crystal	case	method	e33^clamped-ion [C/m2]	internal-strain contribution to the piezoelectric constant e33 [C/m2]	C33 (clamped-ion) [GPa]
Pca2₁ Hf0.5Zr0.5O2 with 6.25% La on cation sites, compensated by vacancies on 1.56% of O sites	Hf15Zr15La2O63 SQS (one configuration), (111) film, in-plane strain 0% biaxial, single domain, long axis labelled 1, polarization axis labelled 3 with its sense taken from the fluorite parent	r²SCAN+rVV10	0.60	-2.08	421